DFT results

| Crystal | Space group | Case | Theory | Remark | Highest-frequency Γ mode without LO–TO splitting [1/cm] |
|---|---|---|---|---|---|
| Sc₃RhAl₃Sn₂ | P6̄2m, No. 189 | - | PET-OMat-S (machine-learned potential) | without LO-TO splitting | 345 |
| Y₃Zn₂Ga | P4/mmm, No. 123 | - | DFT (LDA) | without LO-TO splitting | 160 |
| Zr₂PbGeS₆Se₂ | Cm, No. 8 | pressure: 3 GPa | r2SCAN+D3(BJ) | without LO-TO splitting | 534 |
| Ca₂V₂O₇ | P1̄, No. 2 | - | DFT-r2SCAN | without LO-TO splitting | 943 |
| Bi₄Sb₂S₃ | P3̄m1, No. 164 | +2.25% (0001) biaxial strain | r2SCAN+D3(BJ) | without LO-TO splitting | 211 |
| CuTlGeS4 | I-4 | on the lattice of CuInGeS4 | DFT-PBEsol | without LO-TO splitting | 376 |
| ordered AuGaSe₁.₅S₀.₅ | Pm, No. 6 | at the lattice parameters of Au₂Al₂Se₃S | r2SCAN+D3(BJ) | without LO-TO splitting | 361 |
| BaCo2F6 | P-31m | +2.4% uniaxial strain along [11-20] | MACE-MPA-0 (machine-learned potential) | without LO-TO splitting | 405 |
| YTlSe₂ | P6₃/mmc, No. 194 | +2% (0001) biaxial strain, out-of-plane dimension fixed | DFT-PBEsol | without LO-TO splitting | 214 |
| Ga₂Te₅ | I4/m, No. 87 | under uniaxial strain of +2.4% in the [001] direction | DFT-r2SCAN | without LO-TO splitting | 228 |
| BVO4 | I41/amd | - | DFT-PBEsol | without LO-TO splitting | 1019 |
| MgTiGa2 | P4/mmm | +1.6% uniaxial strain along [001], other dimensions held | PET-OMAD-S (machine-learned potential) | without LO-TO splitting | 304 |
| Pb₃SO₄I₂ | Amm2, No. 38 | - | DFT-r2SCAN | without LO-TO splitting | 656 |
| RbC₂O₂ | C2/m, No. 12 | - | DFT-PBEsol | without LO-TO splitting | 1782 |
| TaIr | Pnma, No. 62 | - | PET-OMat-S (machine-learned potential) | without LO-TO splitting | 190 |
| ZnZr₃ | Cmcm, No. 63 | - | DFT-PBEsol | without LO-TO splitting | 204 |
| Fe₂PtPd | P4/mmm, No. 123 | +2.4% (001) biaxial strain | DFT-PBEsol | without LO-TO splitting | 243 |
| CaIn₂SnO₆ | R3, No. 146 | pressure: 9 GPa | DFT-r2SCAN | without LO-TO splitting | 663 |
| Ca₃GaO | Pm3̄m, No. 221 | +1.6% (001) biaxial strain | MACE-MPA-0 (machine-learned potential) | without LO-TO splitting | 296 |
| SrY₃Zn₂ | P4/mmm, No. 123 | - | PET-OMAD-S (machine-learned potential) | without LO-TO splitting | 145 |
| CaPdAlSi2 | I-4m2 | - | AM05 | without LO-TO splitting | 464 |
| CoNi₃Ga₄Ge₄ | I4̄2m, No. 121 | under uniaxial strain of -3.6% in the [110] direction | DFT-PBEsol | without LO-TO splitting | 271 |
| Sn₄PbTe₅ | I4, No. 79 | - | DFT-r2SCAN | without LO-TO splitting | 104 |
| NbMoSSe₃ | P3m1, No. 156 | - | rVV10 | without LO-TO splitting | 392 |
| ordered Ge₀.₈Sn₀.₂S₀.₂Se₀.₈ | R3m, No. 160 | - | DFT-r2SCAN | without LO-TO splitting | 257 |
| Hg3Zn3Se4Te2 | Cm | at 0.5 GPa | DFT-PBEsol | without LO-TO splitting | 211 |
| InGa2P3 | I-4m2 | at 4 GPa | DFT-PBEsol | without LO-TO splitting | 376 |
| SrRhSn | P4/nmm | +3% uniaxial strain along [110], other dimensions held | MACE-MPA-0 (machine-learned potential) | without LO-TO splitting | 157 |
| Sc₃In₃AlN₇ | R3m, No. 160 | - | MACE-MPA-0 (machine-learned potential) | without LO-TO splitting | 599 |
| LaTi2Mn3 | P4/mmm | - | MACE-MPA-0 (machine-learned potential) | without LO-TO splitting | 217 |
| ScPdCuZn | F4̄3m, No. 216 | - | DFT-PBEsol | without LO-TO splitting | 245 |
| Sc₆TaSbO₂ | Fm3̄m, No. 225 | at the lattice parameters of Sc₆TaNbO₂ | SevenNet-0 (machine-learned potential) | without LO-TO splitting | 293 |